Simulation summary

α-Ga2O3 [R-3c], (0001) surface, 4.5 Å film; DFT (PBE); E_vac − E_VBM: 6.17 eV